DFT results

r2SCAN run on trigonal S (elemental sulfur) in P3_221, +3% (11-20) biaxial strain finished: directionally averaged hole effective mass (harmonic mean) = 1.538 m_e
HISS run on orthorhombic O6 Sn1 Sr2 Zr1 in Pmm2 (remark: doubtful) finished: directionally averaged hole effective mass (harmonic mean) = 1.123 m_e
rVV10 run on PbSnS2 in Amm2, +2% biaxial strain in the (001) plane, other dimensions held finished: directionally averaged hole effective mass (harmonic mean) = 0.246 m_e, total energy per atom referenced to zero strain = 7.690 meV/atom, avg. in-plane stress (+ = tension) = 2.339 GPa
TASK run on triclinic C8H12O4 in P-1, under an applied pressure of 6 GPa (remark: doubtful) finished: directionally averaged hole effective mass (harmonic mean) = 1.975 m_e
LDA run on Sr5Ge3O8 in I4mm finished: directionally averaged hole effective mass (harmonic mean) = 1.204 m_e
r2SCAN run on cubic ordered CuI0.75Cl0.25 in P-43m, -0.5% (001) biaxial strain finished: directionally averaged hole effective mass (harmonic mean) = 0.596 m_e, total energy per atom referenced to zero strain = 0.495 meV/atom, avg. in-plane stress (+ = tension) = -0.248 GPa
OFR2 run on trigonal F6 Li1 Na1 Ti1 in P312 (remark: doubtful) finished: directionally averaged hole effective mass (harmonic mean) = 2.375 m_e
BEEF-vdW run on HP1-silicon(IV) sulfide, -1.2% [001] uniaxial strain finished: directionally averaged hole effective mass (harmonic mean) = 1.864 m_e, total energy per atom referenced to zero strain = 0.618 meV/atom, uniaxial stress σ (positive in tension) = -0.600 GPa
r2SCAN run on orthorhombic Al5 As3 Se3 in Pmm2, under an applied pressure of 0.5 GPa finished: directionally averaged hole effective mass (harmonic mean) = 0.965 m_e
HSE06 run on H4MnAs3NS6 in R3, +0.75% biaxial strain in the (0001) plane (remark: doubtful) finished: directionally averaged hole effective mass (harmonic mean) = 2.536 m_e
TASK run on triclinic C6H12Se2 in P-1 (remark: doubtful) finished: directionally averaged hole effective mass (harmonic mean) = 5.043 m_e
r2SCAN run on tetragonal CdSiP2 (cadmium silicon diphosphide) in I-42d, uniaxial ε_[110] = -2.4%, ε⊥ = 0 finished: directionally averaged hole effective mass (harmonic mean) = 0.303 m_e, total energy per atom referenced to zero strain = 5.800 meV/atom, uniaxial stress σ (positive in tension) = -3.720 GPa; vs experiment: unstrained CdSiP2 (chalcopyrite, I-42d): hole mass 0.7 m_e
r²SCAN+D3(BJ) run on RbCdCl2Br in P4/mmm, +2% uniaxial strain along [001] finished: directionally averaged hole effective mass (harmonic mean) = 0.578 m_e, total energy per atom referenced to zero strain = 1.671 meV/atom, uniaxial stress σ (positive in tension) = 1.003 GPa
PBEsol run on tetragonal As1 Bi1 S4 in I-4 finished: directionally averaged hole effective mass (harmonic mean) = 0.795 m_e
r2SCAN run on rhombohedral C7 Si4 Ti3 in R3m, under biaxial strain of +2.4% in the (0001) plane, other dimensions fixed finished: directionally averaged hole effective mass (harmonic mean) = 0.718 m_e, total energy per atom referenced to zero strain = 18.81 meV/atom, avg. in-plane stress (+ = tension) = 10.52 GPa
r²SCAN+D4 run on C6H8As2O4S in P21/m finished: directionally averaged hole effective mass (harmonic mean) = 0.693 m_e
PBEsol run on tetragonal ordered Si0.5Ge0.5O2 in I-4, applied [100]–[001] shear of +1.8% (remark: doubtful: two programs disagree under PBEsol) finished: directionally averaged hole effective mass (harmonic mean) = 4.621 m_e
r²SCAN+D3(BJ) run on alpha-O in C2/m, at 1.5 GPa (remark: doubtful) finished: directionally averaged hole effective mass (harmonic mean) = 4.001 m_e
r2SCAN run on tetragonal In3 N7 Sc4 in I4/mmm, I4/mmm ordering, 57% unlike pairs finished: directionally averaged hole effective mass (harmonic mean) = 0.556 m_e, energy relative to the ordered I4mm structure = 16.29 meV/atom
r2SCAN run on KHCO3 in P-1 (remark: doubtful) finished: directionally averaged hole effective mass (harmonic mean) = 3.352 m_e
r²SCAN+D4 run on rhombohedral B4 C1 Cl6 O1 in R3m, under an applied pressure of 1 GPa (remark: doubtful) finished: directionally averaged hole effective mass (harmonic mean) = 5.747 m_e
PBEsol run on monoclinic Au1 Ca1 Ge1 Na1 S4 in C2, -4.5% (010) biaxial strain finished: directionally averaged hole effective mass (harmonic mean) = 0.777 m_e, avg. in-plane stress (+ = tension) = -3.835 GPa
r2SCAN run on zircon-type hafnium(IV) silicate, uniaxial ε_[001] = +1%, ε⊥ = 0 (remark: doubtful: two programs disagree under PBEsol) finished: directionally averaged hole effective mass (harmonic mean) = 2.212 m_e
LDA run on cubic Be1 Se4 Zn3 in P-43m, -1.5% [001] uniaxial strain finished: directionally averaged hole effective mass (harmonic mean) = 0.317 m_e
PBEsol run on monoclinic copper germanium sulphide in Cc, -1% (100) biaxial strain (remark: doubtful: the gap is so narrow that the bands may be inverted) finished: directionally averaged hole effective mass (harmonic mean) = 0.310 m_e
mTASK run on ilmenite-type magnesium metagermanate in R-3, +1% [0001] uniaxial strain finished: directionally averaged hole effective mass (harmonic mean) = 1.652 m_e
PBEsol+D3(BJ) run on hexagonal beta-CuCNS, applied [0001]–[11-20] shear of +2.25% finished: directionally averaged hole effective mass (harmonic mean) = 0.818 m_e
r2SCAN run on orthorhombic Ba1 Ca1 S4 Sr2 in Cmmm, -2% (001) biaxial strain finished: directionally averaged hole effective mass (harmonic mean) = 0.573 m_e, total energy per atom referenced to zero strain = 7.723 meV/atom, avg. in-plane stress (+ = tension) = -2.226 GPa
BEEF-vdW run on rhombohedral C4 Mg1 N8 Sn3 in R-3m finished: directionally averaged hole effective mass (harmonic mean) = 0.588 m_e, polycrystalline shear modulus in the Voigt-Reuss-Hill approximation = 23.91 GPa, VRH Young's modulus = 63.66 GPa, elastic modulus C11 = 83.59 GPa, elastic modulus C12 = 35.00 GPa
LAK run on monoclinic Lu1 O8 Sc1 Ta2 in P2, +1.5% (100) biaxial strain finished: directionally averaged hole effective mass (harmonic mean) = 2.358 m_e
PBEsol+D3(BJ) run on orthorhombic C4H10N2O2 in Pnma, -0.8% (100) biaxial strain finished: directionally averaged hole effective mass (harmonic mean) = 3.113 m_e
LDA run on NaBaCdBi in F-43m finished: directionally averaged hole effective mass (harmonic mean) = 0.153 m_e